First-principles data

## HF attack on the phosphosilicate glass (PSG) model cluster PO(OH)2-OPO(OH)2 in water with rupture of the P–O bond, extra explicit waters: 3, etchant: 1 M, mechanism: associative
r2SCAN-D4/SMD//B3LYP-D4 results
remark: this method missed its lab check
ΔG of the reactant complex vs. separated reactants (25 °C): -33.6 kJ/mol
ΔG_TS1 referenced to the separate reactants (P–F bond making and H transfer, T = 25 °C): 50.9 kJ/mol
Gibbs free energy at 25 °C of adduct intermediate Int1 referenced to the infinitely separated reactants: 23.8 kJ/mol
free energy of intermediate 2 (an adduct) with respect to the isolated reactants at 25 °C: 4.7 kJ/mol
free energy of the third transition state (P-O bond breaking with hydrogen transfer) with respect to the isolated reactants at 25 °C: 3.1 kJ/mol
ΔG_PC relative to isolated reactants (T = 25 °C): -60.5 kJ/mol

## aqueous cleavage of the B-N bond of B(OH)2-NHBH2 (a cluster model of boron nitride) by water (helped by H3PO4), extra explicit waters: 3, etchant: 1 M, mechanism: associative
ωB97M-V/SMD//B3LYP-D4 results
remark: this method missed its lab check
ΔG of the reactant complex vs. separated reactants (25 °C): 23.2 kJ/mol
relative Gibbs energy of TS1 (B-O formation, 25 °C, separated reactants taken as zero): 67.7 kJ/mol
Gibbs free energy at 25 °C of adduct intermediate Int1 referenced to the infinitely separated reactants: 66.0 kJ/mol
ΔG‡ of TS2 (2 H transfers) measured from the separated reactants at 25 °C: 85.2 kJ/mol
free energy of intermediate 2 (an adduct) with respect to the isolated reactants at 25 °C: 59.0 kJ/mol
ΔG_PC relative to isolated reactants (T = 25 °C): -10.9 kJ/mol

## the aqueous cleavage of the Si-Ge bond of Si(GeH3)(OH)2-GeH3 (a cluster model of SiGe) by water (helped by ethylenediamine), 3 further explicit waters, etchant at 1 mol/L, associative path
ωB97M-V/SMD//B3LYP-D4 results
remark: this method missed its lab check
ΔG of the reactant complex vs. separated reactants (25 °C): 1.3 kJ/mol
ΔG_TS1 referenced to the separate reactants (Si–O bond making and H transfer, T = 25 °C): 39.6 kJ/mol
Gibbs free energy at 25 °C of adduct intermediate Int1 referenced to the infinitely separated reactants: 22.7 kJ/mol
ΔG(separated reactants → Int2) at 25 °C, with the bond cleaved and a new substituent on the central atom: -20.6 kJ/mol
Gibbs free energy of TS3 (H transfer) relative to the separated reactants at 25 °C: 0.9 kJ/mol
ΔG_PC relative to isolated reactants (T = 25 °C): -93.9 kJ/mol

## the aqueous cleavage of the Ge-Ge bond of GeH2(OH)-GeH3 (a cluster model of germanium) by OH⁻, 3 further explicit waters, etchant at 1 mol/L, associative path
r2SCAN-D4/SMD//B3LYP-D4 results
remark: this method missed its lab check
ΔG of the reactant complex vs. separated reactants (25 °C): 7.4 kJ/mol
ΔG_TS1 referenced to the separate reactants (Ge–O bond making and H transfer, T = 25 °C): 33.7 kJ/mol
Gibbs free energy at 25 °C of adduct intermediate Int1 referenced to the infinitely separated reactants: 30.9 kJ/mol
ΔG(separated reactants → TS2) for Ge–Ge bond cleavage at 25 °C: 69.7 kJ/mol
ΔG(separated reactants → Int2) at 25 °C, with the bond cleaved and a new substituent on the central atom: 50.6 kJ/mol
Gibbs free energy of TS3 (H transfer) relative to the separated reactants at 25 °C: 62.2 kJ/mol